## oxygen-vacancy–hydrogen complex near the interface of Al2O3-capped GaN(0001), 1.1 Å inside the a-Al2O3 layer, measured from interface 1 with the Ga-face (0001) of GaN
HISS results
remark: one site in one model; includes a wider rearrangement of the stack; a lower structure may be missing; the passivant doesn't stay bonded at the defect; not checked against measurements
energy required to remove the H atom to a free neutral atom at fixed defect charge +2: 1.30 eV
H BE w.r.t. isolated atom (Fermi level at GaN VB maximum, positive = bound): 4.09 eV

## In_Si associated with H near the interface between SiO2 and Si(001), model 3, 3.4 Å on the silicon side of interface no. 1
r²SCAN results
remark: one site in one model; the passivant doesn't stay bonded at the defect; its rebonding leaves an atom further out short of a bond; its depth differs with its charge; not checked against measurements
energy required to remove the H atom to a free neutral atom at fixed defect charge -1: 1.02 eV

## a Ga vacancy with added H near the interface of Si3N4 on the polar faces of Al0.25Ga0.75N, 3.2 Å into the Al0.25Ga0.75N from interface 1, the metal face, (0001), of Al0.25Ga0.75N against Si3N4
HSE06 results
remark: one site in one model; the defect moves or rebonds away from this site; includes a wider rearrangement of the stack; not checked against measurements
energy required to remove the H atom to a free neutral atom at fixed defect charge +4: 4.65 eV
energy required to remove the H atom to a free neutral atom at fixed defect charge +3: 4.01 eV
energy required to remove the H atom to a free neutral atom at fixed defect charge +2: 4.56 eV
H BE w.r.t. isolated atom (Fermi level at Al0.25Ga0.75N VB maximum, positive = bound): 4.65 eV

## N_O + H near the interface of amorphous Al2O3 on amorphous In3GaZn2O8, 6.9 Å deep in a-In3GaZn2O8, measured from interface 1
HSE06 results
remark: one site in one model; not checked against measurements
energy required to remove the H atom to a free neutral atom at fixed defect charge 0: 5.00 eV
binding energy with respect to atomic H (positive = exothermic binding) at E_F = E_C of amorphous In3GaZn2O8: 3.75 eV

## N_O + H near the interface of amorphous SiO2 on amorphous InGaZnO4, 6.3 Å deep in a-InGaZnO4, measured from interface 2
r²SCAN results
remark: one site in one model; includes a wider rearrangement of the stack; an unsure charge correction; not checked against measurements
energy required to remove the H atom to a free neutral atom at fixed defect charge +2: 3.70 eV

## V_O+H near the interface of Al2O3 and As-terminated In0.5Ga0.5As(001), 2.8 Å into amorphous Al2O3 from interface 1, the upper As-terminated In0.5Ga0.5As(001) face against Al2O3
HSE06 results
remark: one site in one model; not checked against measurements
energy required to remove the H atom to a free neutral atom at fixed defect charge 0: 1.50 eV
H BE w.r.t. isolated atom (Fermi level at In0.5Ga0.5As VB maximum, positive = bound): 2.76 eV
hydrogen binding energy referenced to the isolated atom (Fermi energy at the center of the In0.5Ga0.5As bandgap, positive if favorable): 2.50 eV
E_bind(H) (isolated-atom reference, exothermic positive, E_F = E_CBM of In0.5Ga0.5As): 2.24 eV

## C_O + H near the interface of amorphous HfO2 on amorphous In3GaZn2O8, 2.5 Å deep in a-In3GaZn2O8, measured from interface 1
HSE06 results
remark: one site in one model; includes a wider rearrangement of the stack; not checked against measurements
energy required to remove the H atom to a free neutral atom at fixed defect charge +1: 2.92 eV
energy required to remove the H atom to a free neutral atom at fixed defect charge 0: 2.89 eV

## an N vacancy with added H near the interface of Si3N4 on the polar faces of GaN, 3.9 Å into the GaN from interface 1, the Ga face, (0001), of GaN against Si3N4
r²SCAN results
remark: one site in one model; not checked against measurements
energy required to remove the H atom to a free neutral atom at fixed defect charge +1: 1.56 eV
energy required to remove the H atom to a free neutral atom at fixed defect charge 0: 2.48 eV
energy required to remove the H atom to a free neutral atom at fixed defect charge -1: 1.93 eV
E_bind(H) (isolated-atom reference, exothermic positive, E_F = E_CBM of GaN): 2.48 eV